We ran Boltzmann equation in r2SCAN on Ca2SeS (R-3m, #166) (temperature: 300) and found that its κl,avg at T = 300 K (r²SCAN) is 9.8 W m-1 K-1, its minimum principal component of κph(300 K) from the BTE at the r²SCAN level is 9.56 W m-1 K-1, its ratio of largest to smallest principal lattice thermal conductivity at 300 K from the phonon Boltzmann equation at the r²SCAN level is 1.04, its mean relative phonon linewidth at 300 K (BTE, r2SCAN) is 0.84 % and its r2SCAN BTE coherent share of κ_lat at 300 K is 1.04 %. We ran Boltzmann equation in r2SCAN on MgNb6O16 (Cm) (temperature: 300) and found that its κl,avg at T = 300 K (r²SCAN) is 5.14 W m-1 K-1, its minimum principal component of κph(300 K) from the BTE at the r²SCAN level is 4.15 W m-1 K-1, its ratio of largest to smallest principal lattice thermal conductivity at 300 K from the phonon Boltzmann equation at the r²SCAN level is 1.48, its mean phonon Γ/ω (r2SCAN, 300 K) is 2.4 % and its r2SCAN BTE coherent share of κ_lat at 300 K is 17.30 %. We ran Boltzmann equation in r2SCAN on chalcopyrite magnesium silicon phosphide (I-42d, #122) (temperature: 300) and found that its κl,avg at T = 300 K (r²SCAN) is 26.4 W m-1 K-1, its minimum principal component of κph(300 K) from the BTE at the r²SCAN level is 26.03 W m-1 K-1, its ratio of largest to smallest principal lattice thermal conductivity at 300 K from the phonon Boltzmann equation at the r²SCAN level is 1.02, its mean relative phonon linewidth at 300 K (BTE, r2SCAN) is 0.58 % and its r2SCAN BTE coherent share of κ_lat at 300 K is 0.86 %. When PdPtS2 (P4_2/m, #84) (temperature: 300) is calculated with Boltzmann equation in r2SCAN, the κl,avg at T = 300 K (r²SCAN) is 23.7 W m-1 K-1, the minimum principal component of κph(300 K) from the BTE at the r²SCAN level is 23.35 W m-1 K-1, the ratio of largest to smallest principal lattice thermal conductivity at 300 K from the phonon Boltzmann equation at the r²SCAN level is 1.05, the mean relative phonon linewidth at 300 K (BTE, r2SCAN) is 0.24 % and the r2SCAN BTE coherent share of κ_lat at 300 K is 0.45 %.